First-principles data

Calculations on one Ag atom on free-standing pristine monolayer 1T-SnS2 (where it lands) with r2SCAN+rVV10 (remark: the spin state depends on the k-mesh) yield a Hirshfeld atomic spin moment, Ag of 0.05 μB and a total magnetisation of 1 μB.